Relaxed structures from a DFT study of a Si dangling bond (backed by two Si and one O) near the interface of HfO2/SiO2 on Si(001) (model 2)

They can include metastable forms and reference structures, such as a clean host or a free molecule. Learned potentials proposed many of the starting structures, and made any amorphous part.

A reaction's end (H5Hf33O131Si122, net moment 1 μB), relaxed in r2SCAN:
291
Lattice="10.8885 0 0 0 10.8885 0 -0.2638 -0.329 39.0348" pbc="T T T"
O 7.943 7.985 0.187
O 2.734 8.066 0.24
O 2.655 2.574 0.342
Si 7.345 1.626 0.628
Si 1.644 6.891 0.582
Si 9.015 9.174 0.552
Si 1.565 1.422 0.73
Si 8.961 3.438 0.713
Si 6.832 6.879 0.673
Si 3.835 9.188 0.73
Si 3.738 3.71 0.788
Si 10.768 8.02 1.727
Si 5.453 2.521 1.848
Si 8.017 5.236 1.905
Si 10.76 2.531 1.95
Si 2.66 10.725 2.032
Si 8.081 10.758 2.033
Si 2.61 5.311 2.057
Si 5.357 8.031 2.073
Si 9.452 6.637 3.196
Si 4.08 1.203 3.307
Si 1.196 3.942 3.334
Si 6.682 3.916 3.32
Si 1.207 9.337 3.258
Si 9.505 1.149 3.382
Si 4.01 6.629 3.396
Si 6.687 9.434 3.392
Si 2.65 2.575 4.629
Si 8.1 8.003 4.624
Si 8.085 2.552 4.66
Si 5.351 5.252 4.725
Si 10.751 5.311 4.676
Si 2.591 8.007 4.659
Si 10.827 10.678 4.721
Si 5.335 10.752 4.759
Si 1.309 1.196 6.016
Si 9.415 3.927 6.039
Si 1.252 6.647 6.034
Si 6.733 6.646 6.018
Si 6.728 1.221 6.063
Si 3.972 3.913 6.066
Si 9.432 9.34 6.055
Si 3.948 9.361 6.051
Si 5.365 2.572 7.418
Si 10.815 2.56 7.366
Si 2.611 5.294 7.404
Si 8.064 5.288 7.401
Si 5.34 7.989 7.379
Si 10.794 7.99 7.411
Si 2.616 10.729 7.416
Si 8.069 10.721 7.404
Si 3.998 1.195 8.743
Si 9.444 1.209 8.74
Si 6.702 9.341 8.75
Si 1.259 3.928 8.76
Si 6.715 3.946 8.788
Si 3.979 6.646 8.777
Si 9.425 6.636 8.762
Si 1.256 9.357 8.774
Si 2.658 2.577 10.083
Si 8.125 2.6 10.118
Si 5.339 5.289 10.145
Si 10.769 5.28 10.116
Si 2.624 8.018 10.147
Si 8.065 7.983 10.12
Si 5.334 10.705 10.081
Si 10.744 10.692 10.103
Si 1.255 1.193 11.349
Si 6.723 1.193 11.365
Si 4.003 3.907 11.503
Si 1.217 6.644 11.476
Si 6.716 6.639 11.512
Si 9.387 9.344 11.515
Si 4.002 9.384 11.507
Si 9.455 3.966 11.558
Si 2.584 -0.094 12.746
Si 0.019 2.55 12.765
Si 5.433 2.504 12.766
Si 2.588 5.277 12.784
Si 7.977 10.732 12.785
Si 8.038 5.295 12.943
Si 5.395 8.039 12.862
Si 10.721 7.973 12.883
Si 9.407 1.239 13.999
Si 3.961 1.252 14.095
Si 3.981 6.634 14.096
Si 1.296 9.375 14.108
Si 1.372 3.843 14.221
Si 6.705 3.816 14.27
Si 6.644 9.482 14.309
Si 9.339 6.695 14.38
Si 10.504 10.508 15.195
Si 4.938 4.917 15.328
Si 3.388 3.129 15.4
Si 10.544 4.923 15.372
Si 2.822 8.175 15.393
Si 8.376 2.665 15.53
Si 4.873 10.538 15.534
Si 8.251 8.462 15.681
O 9.456 3.826 15.931
O 3.873 9.301 15.959
O 9.488 9.526 16.008
H 0.862 1.197 16.669
O 0.454 5.325 16.721
H 5.255 5.279 16.741
O 2.083 7.474 16.663
O 0.132 0.562 16.778
O 5.089 0.408 16.98
O 8.23 1.804 16.951
O 3.764 2.695 16.986
H 10.239 1.071 17.092
O 7.565 8.332 17.185
Si 1.188 6.468 17.533
Si 4.674 1.7 17.88
O 0.013 7.339 18.219
Si 7.635 1.453 18.438
O 6.135 2.119 18.517
O 7.559 10.71 18.536
O 2.136 5.633 18.558
Si 7.583 9.092 18.623
O 3.885 7.454 19.102
O 3.651 1.504 19.155
O 8.913 8.623 19.427
O 4.207 9.976 19.424
O 6.343 8.51 19.524
O 8.677 2.024 19.55
Si 10.354 7.898 19.619
Si 3.077 6.194 19.729
Si 4.77 8.547 19.901
Si 3.666 0.344 20.253
O 4.194 5.182 20.27
O 0.594 8.776 20.306
O 10.479 3.815 20.578
O 9.968 6.6 20.582
Si 9.664 2.409 20.823
O 6.804 5.796 20.798
O 2.242 -0.098 20.945
O 2.03 6.571 20.941
O -0.138 1.163 20.999
Si 5.43 5.122 21.312
O 4.593 0.702 21.513
O 4.274 8.38 21.456
O 5.575 3.57 21.696
Hf 8.278 6.707 21.733
Hf 1.966 8.518 21.748
O 6.997 10.476 21.722
Hf 0.269 5.255 21.843
Si 1.036 0.558 21.93
O 8.786 2.457 22.193
O 9.135 8.649 22.234
Si 5.716 0.232 22.533
O 6.852 7.975 22.667
Si 7.739 9.375 22.671
O 0.694 10.032 22.702
O 9.224 5.449 22.845
O 5.095 5.775 22.819
O 1.683 1.598 22.935
O 0.586 7.377 22.996
O 0.024 3.717 23.07
O 2.061 5.039 23.148
O 6.119 1.503 23.468
Hf 5.427 3.521 23.637
Hf 4.943 7.729 23.645
O 2.94 8.213 23.555
O 5.424 10 23.703
Hf 9.143 3.344 23.937
O 8.192 10.095 24.05
Hf 1.649 3.208 24.138
Hf 10.383 8.889 24.062
O 3.703 2.782 24.322
O 7.221 3.998 24.283
Hf 1.974 6.58 24.494
O 8.965 7.751 25.004
Hf 6.721 0.376 25.233
O -0.099 2.426 25.221
O 3.837 6.544 25.189
O 8.292 1.867 25.275
O 6.169 7.504 25.306
O 0.659 5.238 25.36
O 0.112 10.278 25.436
O 0.673 7.846 25.641
O 5.233 4.34 25.871
O 9.117 4.491 25.929
Hf 9.983 6.352 26.137
O 5.856 1.928 26.152
O 2.078 3.363 26.156
Hf 9.831 0.843 26.293
Hf 3.933 2.679 26.435
Hf 7.193 3.588 26.404
Hf 7.493 8.547 26.496
O 5.745 10.011 26.453
O 8.244 10.47 26.541
Hf 5.181 6.255 26.765
Hf 0.251 3.72 27.036
O 3.324 0.883 27.194
Hf 1.244 9.462 27.179
O 3.116 8.718 27.289
O 6.869 5.224 27.534
O 8.96 7.534 27.508
O 9.744 2.339 27.687
O 0.065 0.06 27.899
O -0.137 5.567 27.877
O 6.24 7.75 27.875
Hf 4.533 10.063 28.146
O 3.828 6.101 28.241
O 7.257 2.784 28.307
O 3.871 3.375 28.341
O 1.132 2.694 28.525
O 0.763 8.062 28.509
O 6.475 10.062 29.102
Hf 2.844 1.715 29.155
Hf 2.739 7.607 29.244
O 2.368 10.223 29.178
Hf 9.935 7.125 29.312
O 4.652 0.822 29.373
Hf 10.491 1.379 29.453
Hf 7.18 4.478 29.529
O 8.618 0.717 29.615
Hf 6.623 1.255 29.564
O 8.892 5.429 29.745
O 4.427 8.564 29.672
Hf 6.378 8.071 29.936
Hf 4.115 4.655 30.005
O 5.912 5.979 29.996
O 8.52 8.373 30.109
O 5.679 3.154 30.267
O 1.435 1.234 30.519
O 2.7 5.95 30.504
O 2.914 3.162 30.822
O 10.497 10.414 30.791
O 10.473 2.84 31.044
O -0.155 6.443 31.014
O 1.872 8.204 31.049
Hf 1.629 10.173 31.183
Hf 8.519 10.281 31.24
O 7.858 3.8 31.377
O 7.041 1.09 31.501
Hf 9.706 4.715 31.577
O 6.754 9.206 31.681
Hf 1.37 2.699 32.031
O 3.382 10.407 32.042
O 4.941 4.687 32.141
Hf 1.568 6.521 32.245
Hf 6.166 2.843 32.327
O 0.817 4.575 32.478
O 5.43 7.376 32.538
O 1.116 0.706 32.914
O 4.744 1.574 32.922
Si 4.766 5.981 33.135
Si 6.185 8.705 33.125
O 8.857 10.326 33.212
Si 4.195 0.114 33.294
O 9.013 5.393 33.279
O 3.208 6.257 33.343
O 0.6 7.611 33.579
O 5.268 9.868 33.766
O 7.412 8.407 34.149
O 6.605 3.331 34.177
Si 1.661 0.901 34.428
O 1.587 2.601 34.373
O 5.634 5.766 34.47
O 3.148 0.325 34.556
Si 8.553 9.521 34.587
Si 9.256 5.153 34.847
O 10.198 3.815 34.988
Si 0.057 7.649 35.086
Si 6.42 4.551 35.199
O 9.923 8.903 35.214
Si 0.808 3.563 35.519
O 10.062 6.364 35.515
O 0.748 0.388 35.642
O 1.643 4.9 35.744
O 7.893 4.998 35.691
O 7.898 10.382 35.811
O 1.352 7.547 36.093
O 5.5 4.258 36.492
Si 1.942 6.167 36.735
O 0.735 2.661 36.857
O 3.559 6.177 36.917
Si 0.224 1.124 37.001
O 9.512 1.08 37.085
Si 8.341 -0.028 37.29
Si 4.69 5.179 37.541
O 7.111 0.672 38.106
O 1.154 5.879 38.138
O 8.984 9.64 38.167
O 0.844 0.45 38.322
H 9.073 3.498 38.362
O 5.759 6.053 38.382
O 3.93 4.106 38.455
H 4.202 9.456 38.559

A reaction's end (H5Hf33O131Si122, net moment 1 μB), relaxed in r2SCAN:
291
Lattice="10.8885 0 0 0 10.8885 0 -0.2638 -0.329 39.0348" pbc="T T T"
O 7.895 8.016 0.183
O 2.678 8.106 0.223
O 2.601 2.602 0.341
Si 8.972 9.201 0.547
Si 7.299 1.652 0.604
Si 1.602 6.917 0.56
Si 1.514 1.447 0.726
Si 8.905 3.471 0.694
Si 6.788 6.907 0.668
Si 3.779 9.225 0.716
Si 3.691 3.734 0.776
Si 10.721 8.043 1.714
Si 5.403 2.545 1.835
Si 10.7 2.562 1.931
Si 7.966 5.264 1.9
Si 2.562 5.343 2.039
Si 2.607 10.754 2.032
Si 8.028 10.789 2.018
Si 5.301 8.064 2.054
Si 9.396 6.67 3.186
Si 1.147 9.368 3.248
Si 4.022 1.24 3.301
Si 6.621 3.948 3.308
Si 1.133 3.979 3.308
Si 9.443 1.187 3.369
Si 3.951 6.667 3.381
Si 6.625 9.47 3.373
Si 2.577 2.616 4.61
Si 8.02 2.586 4.649
Si 2.53 8.041 4.649
Si 8.036 8.04 4.606
Si 5.285 5.289 4.711
Si 10.692 5.343 4.661
Si 10.761 10.713 4.707
Si 5.276 10.786 4.747
Si 1.237 1.238 6.002
Si 3.892 3.958 6.046
Si 9.348 3.966 6.024
Si 1.186 6.681 6.019
Si 6.664 6.689 6.003
Si 3.883 9.4 6.039
Si 9.36 9.38 6.038
Si 6.661 1.259 6.053
Si 5.275 2.609 7.389
Si 10.736 2.594 7.36
Si 2.54 5.338 7.402
Si 7.991 5.327 7.382
Si 5.274 8.035 7.373
Si 10.722 8.026 7.388
Si 2.55 10.776 7.398
Si 7.998 10.759 7.399
Si 3.925 1.239 8.741
Si 9.359 1.248 8.745
Si 1.182 3.962 8.747
Si 6.615 3.989 8.746
Si 9.347 6.682 8.742
Si 1.178 9.406 8.739
Si 3.907 6.704 8.774
Si 6.625 9.394 8.755
Si 2.575 2.611 10.085
Si 7.979 2.629 10.095
Si 5.269 5.334 10.13
Si 10.681 5.316 10.095
Si 7.992 8.031 10.117
Si 2.552 8.099 10.135
Si 10.681 10.726 10.092
Si 5.264 10.765 10.107
Si 1.187 1.213 11.36
Si 6.623 1.247 11.442
Si 1.134 6.71 11.417
Si 3.937 3.946 11.486
Si 9.299 4.008 11.489
Si 6.637 6.687 11.502
Si 9.317 9.393 11.51
Si 3.916 9.47 11.536
Si 10.698 2.539 12.668
Si 2.516 5.354 12.723
Si 7.933 -0.1 12.837
Si 2.51 -0.01 12.854
Si 5.311 2.569 12.869
Si 7.944 5.34 12.948
Si 10.677 8.009 12.863
Si 5.315 8.084 12.857
Si 1.137 3.924 13.928
Si 9.369 1.253 14.107
Si 3.883 6.687 14.081
Si 1.182 9.422 14.133
Si 3.826 1.393 14.286
Si 6.618 3.903 14.331
Si 9.296 6.727 14.349
Si 6.584 9.503 14.307
Si 10.501 4.944 15.343
Si 4.862 5.055 15.401
Si 2.746 8.241 15.396
Si 10.567 10.625 15.426
Si 8.309 2.721 15.595
Si 4.856 10.583 15.594
Si 8.235 8.483 15.672
Si 3.519 3.171 15.901
O 3.828 9.35 15.926
O 9.399 3.894 15.952
O 9.445 9.547 15.966
H 2.201 3.278 16.568
O 0.554 5.333 16.595
O 0.466 0.409 16.701
H 5.271 5.584 16.734
O 2.104 7.515 16.702
O 8.072 1.896 16.997
O 5.222 0.29 17.081
O 4.606 2.814 17.122
H 0.057 1.14 17.173
O 7.603 8.245 17.18
Si 1.235 6.436 17.508
Si 4.959 1.573 18.057
O 0.024 7.232 18.218
Si 7.83 1.331 18.509
O 2.189 5.589 18.518
O 7.873 10.588 18.493
Si 7.669 8.994 18.621
O 6.318 1.772 18.918
O 3.717 1.453 19.136
O 3.958 7.379 19.08
O 4.184 9.906 19.403
O 8.926 1.946 19.521
O 8.907 8.396 19.493
O 6.371 8.527 19.498
Si 10.414 7.791 19.633
Si 3.134 6.128 19.703
Si 4.803 8.501 19.878
Si 3.701 0.29 20.242
O 4.247 5.114 20.253
O 0.639 8.704 20.298
O 10.636 3.757 20.597
O 10.074 6.5 20.611
Si 9.808 2.362 20.843
O 6.857 5.756 20.786
O 2.096 6.506 20.924
O 2.303 -0.154 20.976
O -0.036 1.106 21.079
Si 5.484 5.074 21.298
O 4.321 8.325 21.436
O 4.661 0.632 21.482
O 5.633 3.524 21.692
Hf 8.348 6.657 21.709
Hf 2.028 8.454 21.739
O 7.078 10.432 21.724
Hf 0.359 5.206 21.87
Si 1.13 0.492 21.994
O 8.862 2.438 22.168
O 9.203 8.597 22.254
Si 5.78 0.183 22.513
O 6.912 7.922 22.648
Si 7.799 9.32 22.676
O 0.778 9.954 22.73
O 9.273 5.394 22.842
O 5.146 5.728 22.806
O 1.774 1.518 23.013
O 0.653 7.313 23.002
O 0.089 3.666 23.097
O 2.134 4.989 23.171
O 6.163 1.457 23.457
O 3.003 8.153 23.544
Hf 5.48 3.482 23.63
Hf 5.006 7.681 23.633
O 5.479 9.949 23.683
Hf 9.191 3.306 23.927
Hf 10.445 8.831 24.07
O 8.228 10.03 24.068
Hf 1.708 3.159 24.167
O 3.764 2.756 24.342
O 7.268 3.959 24.284
Hf 2.036 6.536 24.507
O 9.019 7.699 25.005
Hf 6.76 0.337 25.226
O -0.049 2.385 25.24
O 3.899 6.504 25.196
O 8.339 1.826 25.262
O 6.225 7.462 25.298
O 0.717 5.199 25.378
O 0.146 10.234 25.446
O 0.727 7.805 25.645
O 5.291 4.306 25.889
O 9.168 4.452 25.927
Hf 10.034 6.31 26.143
O 5.909 1.89 26.153
O 2.13 3.32 26.178
Hf 9.868 0.807 26.296
Hf 3.993 2.652 26.447
Hf 7.248 3.552 26.408
O 5.779 9.975 26.444
Hf 7.548 8.513 26.48
O 8.278 10.44 26.548
Hf 5.236 6.223 26.77
Hf 0.289 3.681 27.041
O 3.377 0.854 27.205
Hf 1.276 9.431 27.188
O 3.151 8.693 27.291
O 6.93 5.195 27.537
O 9.01 7.509 27.505
O 9.77 2.307 27.69
O 0.094 0.028 27.907
O -0.106 5.526 27.89
O 6.294 7.722 27.869
Hf 4.569 10.042 28.137
O 3.873 6.077 28.244
O 7.282 2.755 28.316
O 3.907 3.348 28.353
O 1.162 2.657 28.531
O 0.8 8.025 28.514
O 6.509 10.042 29.099
Hf 2.878 1.689 29.163
Hf 2.778 7.583 29.246
O 2.391 10.192 29.181
Hf 9.967 7.094 29.311
O 4.679 0.789 29.391
Hf 10.52 1.351 29.457
Hf 7.209 4.451 29.534
O 8.644 0.698 29.631
Hf 6.647 1.23 29.575
O 4.465 8.542 29.666
O 8.919 5.403 29.754
Hf 6.416 8.049 29.923
Hf 4.145 4.634 30.011
O 5.945 5.956 29.997
O 8.553 8.348 30.107
O 5.705 3.132 30.278
O 1.465 1.208 30.524
O 2.727 5.926 30.508
O 2.939 3.14 30.826
O 10.523 10.385 30.798
O 10.501 2.819 31.043
O -0.129 6.419 31.019
O 1.908 8.179 31.052
Hf 1.653 10.147 31.183
Hf 8.544 10.253 31.24
O 7.885 3.771 31.384
O 7.057 1.065 31.513
Hf 9.729 4.692 31.582
O 6.779 9.174 31.679
Hf 1.394 2.678 32.031
O 4.964 4.671 32.147
O 3.399 10.39 32.051
Hf 1.589 6.501 32.246
Hf 6.188 2.821 32.333
O 0.837 4.554 32.486
O 5.431 7.362 32.552
O 1.133 0.691 32.919
O 4.755 1.563 32.93
Si 4.778 5.962 33.142
Si 6.197 8.689 33.123
O 8.87 10.314 33.213
Si 4.21 0.101 33.301
O 9.018 5.384 33.275
O 3.218 6.226 33.355
O 0.605 7.603 33.567
O 5.289 9.86 33.766
O 6.615 3.312 34.19
O 7.421 8.392 34.151
Si 1.674 0.887 34.432
O 1.602 2.588 34.379
O 5.646 5.75 34.479
O 3.161 0.309 34.566
Si 8.556 9.512 34.584
Si 9.261 5.144 34.842
O 10.204 3.805 34.977
Si 0.057 7.644 35.071
Si 6.43 4.535 35.206
O 9.925 8.897 35.217
Si 0.812 3.555 35.511
O 10.068 6.356 35.507
O 0.751 0.381 35.645
O 1.644 4.894 35.74
O 7.904 4.984 35.696
O 7.891 10.38 35.8
O 1.354 7.549 36.078
O 5.505 4.253 36.502
Si 1.934 6.168 36.721
O 0.728 2.66 36.853
O 3.55 6.182 36.907
Si 0.208 1.126 36.99
O 9.495 1.093 37.066
Si 8.32 -0.01 37.274
Si 4.676 5.18 37.53
O 7.085 0.697 38.083
O 1.135 5.89 38.123
O 8.955 9.666 38.168
O 0.809 0.456 38.325
H 9.015 3.535 38.344
O 3.9 4.113 38.441
O 5.731 6.062 38.379
H 4.143 9.504 38.549

A reaction's end (H5Hf33O131Si122, net moment 1 μB), relaxed in r2SCAN:
291
Lattice="10.8885 0 0 0 10.8885 0 -0.2638 -0.329 39.0348" pbc="T T T"
O 7.948 7.982 0.184
O 2.74 8.062 0.241
O 2.661 2.571 0.339
Si 9.02 9.172 0.546
Si 7.35 1.624 0.626
Si 1.649 6.887 0.579
Si 1.57 1.419 0.725
Si 8.968 3.435 0.709
Si 6.836 6.876 0.667
Si 3.842 9.184 0.726
Si 3.742 3.708 0.784
Si 10.774 8.017 1.721
Si 5.459 2.519 1.842
Si 10.766 2.528 1.947
Si 8.024 5.233 1.898
Si 2.667 10.722 2.026
Si 8.089 10.755 2.03
Si 2.615 5.308 2.055
Si 5.364 8.028 2.07
Si 9.459 6.634 3.19
Si 4.087 1.2 3.301
Si 1.202 3.938 3.332
Si 6.689 3.912 3.312
Si 1.215 9.332 3.25
Si 9.513 1.144 3.379
Si 4.018 6.625 3.392
Si 6.695 9.43 3.389
Si 2.658 2.571 4.625
Si 8.109 7.999 4.62
Si 8.092 2.549 4.653
Si 5.36 5.247 4.719
Si 10.758 5.309 4.671
Si 2.599 8.004 4.653
Si 10.837 10.671 4.716
Si 5.343 10.75 4.754
Si 1.32 1.187 6.011
Si 9.422 3.923 6.032
Si 1.261 6.644 6.029
Si 6.743 6.64 6.011
Si 3.956 9.357 6.045
Si 6.737 1.219 6.058
Si 3.982 3.907 6.061
Si 9.443 9.334 6.05
Si 10.822 2.549 7.355
Si 5.375 2.568 7.417
Si 2.621 5.29 7.397
Si 8.073 5.284 7.398
Si 5.35 7.986 7.37
Si 10.806 7.986 7.412
Si 2.63 10.724 7.416
Si 8.08 10.719 7.397
Si 4.014 1.189 8.748
Si 9.454 1.203 8.739
Si 1.268 3.913 8.743
Si 6.712 9.339 8.739
Si 6.727 3.942 8.787
Si 3.99 6.645 8.768
Si 9.438 6.629 8.761
Si 1.264 9.358 8.777
Si 2.658 2.565 10.081
Si 8.133 2.59 10.125
Si 5.35 5.292 10.143
Si 10.78 5.255 10.109
Si 2.636 8.013 10.15
Si 8.077 7.989 10.114
Si 5.36 10.701 10.092
Si 10.757 10.698 10.114
Si 1.263 1.196 11.376
Si 6.755 1.177 11.393
Si 4.006 3.902 11.487
Si 1.226 6.623 11.458
Si 6.732 6.645 11.503
Si 9.397 9.344 11.518
Si 4.019 9.382 11.51
Si 9.472 3.945 11.567
Si 2.588 -0.108 12.77
Si 0.022 2.531 12.827
Si 5.433 2.499 12.768
Si 2.595 5.275 12.796
Si 8.034 10.752 12.849
Si 8.047 5.296 12.934
Si 10.74 7.946 12.865
Si 5.423 8.043 12.873
Si 9.495 1.191 14.132
Si 3.961 1.259 14.111
Si 4.01 6.626 14.092
Si 1.268 9.36 14.097
Si 6.72 3.813 14.245
Si 1.369 3.864 14.258
Si 6.663 9.491 14.331
Si 9.345 6.695 14.371
Si 4.955 4.899 15.328
Si 3.376 3.125 15.449
Si 10.528 4.934 15.408
Si 2.813 8.165 15.365
Si 10.665 10.546 15.441
Si 8.368 2.661 15.552
Si 4.868 10.542 15.557
Si 8.277 8.467 15.703
O 9.4 3.872 15.926
O 3.871 9.289 15.926
O 9.537 9.473 16.009
O 2.083 7.431 16.624
H 5.26 5.259 16.743
O 0.391 5.329 16.788
O 5.047 0.402 17.009
O 8.016 1.901 16.951
O 3.801 2.726 17.022
O 7.567 8.325 17.193
Si 1.177 6.485 17.542
O 0.767 2.365 17.722
Si 4.65 1.686 17.927
H 0.434 3.252 17.892
H 1.617 2.341 18.176
O 0.035 7.396 18.224
Si 7.604 1.462 18.457
O 7.566 10.712 18.522
O 6.075 2.058 18.641
O 2.123 5.641 18.566
Si 7.578 9.101 18.624
O 3.871 7.468 19.101
O 3.564 1.502 19.161
O 8.892 8.613 19.447
O 4.19 9.99 19.432
O 6.328 8.525 19.517
O 8.644 2.044 19.559
Si 10.349 7.92 19.627
Si 3.066 6.209 19.736
Si 4.758 8.56 19.902
Si 3.635 0.346 20.267
O 4.18 5.191 20.27
O 0.575 8.797 20.333
O 10.486 3.817 20.575
O 9.971 6.603 20.57
Si 9.658 2.409 20.807
O 6.788 5.807 20.788
O 2.02 6.587 20.944
O 2.228 -0.11 20.978
O 10.731 1.158 21.014
Si 5.419 5.131 21.31
O 4.582 0.718 21.508
O 4.263 8.387 21.457
O 5.563 3.579 21.695
Hf 8.269 6.721 21.71
O 6.988 10.486 21.722
Hf 0.258 5.263 21.842
Hf 1.955 8.532 21.761
Si 1.013 0.561 21.945
O 8.785 2.472 22.186
O 9.125 8.656 22.238
Si 5.705 0.244 22.528
O 6.84 7.982 22.658
Si 7.727 9.382 22.669
O 0.677 10.039 22.725
O 9.206 5.463 22.826
O 5.085 5.783 22.817
O 1.666 1.608 22.94
O 0.575 7.383 23.004
O 0.01 3.738 23.081
O 2.053 5.048 23.148
O 6.108 1.513 23.467
Hf 5.416 3.532 23.635
Hf 4.935 7.736 23.644
O 2.932 8.221 23.563
O 5.411 10.011 23.699
Hf 9.127 3.345 23.93
Hf 1.636 3.217 24.141
Hf 10.37 8.891 24.066
O 8.176 10.095 24.053
O 3.693 2.792 24.322
O 7.21 4.005 24.284
Hf 1.964 6.585 24.497
O 8.951 7.752 25.009
Hf 6.708 0.381 25.231
O -0.11 2.43 25.222
O 3.828 6.546 25.189
O 8.281 1.871 25.273
O 6.158 7.511 25.303
O 0.654 5.243 25.367
O 0.097 10.279 25.442
O 0.662 7.85 25.647
O 5.224 4.345 25.872
O 9.108 4.495 25.93
Hf 9.973 6.355 26.14
O 5.847 1.932 26.154
O 2.068 3.364 26.158
Hf 9.82 0.848 26.294
Hf 3.925 2.685 26.433
Hf 7.185 3.593 26.403
Hf 7.487 8.553 26.492
O 5.733 10.016 26.451
O 8.231 10.478 26.542
Hf 5.172 6.261 26.762
Hf 0.24 3.724 27.036
O 3.317 0.888 27.196
Hf 1.231 9.463 27.178
O 3.106 8.723 27.289
O 6.86 5.229 27.534
O 8.952 7.541 27.511
O 9.734 2.343 27.689
O 0.058 0.064 27.9
O -0.149 5.57 27.881
O 6.233 7.755 27.872
Hf 4.523 10.069 28.143
O 3.821 6.107 28.241
O 7.25 2.789 28.307
O 3.862 3.381 28.34
O 1.123 2.699 28.527
O 0.756 8.065 28.512
O 6.468 10.067 29.1
Hf 2.837 1.721 29.154
Hf 2.732 7.614 29.244
O 2.361 10.224 29.181
Hf 9.928 7.128 29.312
O 4.644 0.827 29.375
Hf 10.485 1.382 29.453
Hf 7.172 4.483 29.528
O 8.61 0.721 29.617
Hf 6.615 1.258 29.563
O 8.883 5.434 29.749
O 4.421 8.569 29.671
Hf 6.372 8.077 29.93
Hf 4.108 4.661 30.003
O 5.905 5.985 29.996
O 8.514 8.379 30.109
O 5.671 3.159 30.267
O 1.429 1.239 30.519
O 2.694 5.955 30.505
O 2.907 3.168 30.822
O 10.491 10.417 30.792
O 10.466 2.844 31.044
O -0.162 6.446 31.016
O 1.866 8.207 31.052
Hf 1.624 10.177 31.18
Hf 8.513 10.282 31.237
O 7.851 3.804 31.378
O 7.03 1.093 31.501
Hf 9.698 4.717 31.577
O 6.748 9.206 31.68
Hf 1.364 2.702 32.029
O 3.376 10.41 32.043
O 4.934 4.691 32.143
Hf 1.562 6.522 32.244
Hf 6.158 2.846 32.324
O 0.81 4.578 32.481
O 5.418 7.38 32.547
O 1.11 0.709 32.913
O 4.735 1.581 32.924
Si 4.757 5.982 33.139
Si 6.178 8.709 33.125
O 8.853 10.327 33.211
Si 4.19 0.118 33.293
O 9.008 5.393 33.283
O 3.198 6.255 33.348
O 0.595 7.611 33.581
O 5.265 9.876 33.767
O 7.405 8.409 34.15
O 6.604 3.331 34.176
Si 1.657 0.902 34.425
O 1.584 2.602 34.374
O 5.627 5.765 34.473
O 3.143 0.326 34.558
Si 8.549 9.521 34.583
Si 9.253 5.153 34.85
O 10.193 3.815 34.994
Si 0.051 7.649 35.086
Si 6.417 4.55 35.196
O 9.917 8.902 35.216
Si 0.805 3.564 35.519
O 10.059 6.364 35.52
O 0.743 0.389 35.64
O 1.642 4.899 35.743
O 7.889 4.999 35.694
O 7.897 10.384 35.81
O 1.348 7.548 36.095
O 5.499 4.255 36.491
Si 1.941 6.168 36.73
O 0.734 2.662 36.859
O 3.558 6.179 36.915
Si 0.223 1.125 36.998
O 9.511 1.082 37.09
Si 8.342 -0.029 37.286
Si 4.69 5.18 37.536
O 7.111 0.667 38.106
O 1.157 5.876 38.137
O 8.987 9.639 38.164
O 0.846 0.448 38.32
H 9.081 3.495 38.359
O 5.759 6.054 38.378
O 3.931 4.109 38.455
H 4.21 9.45 38.554
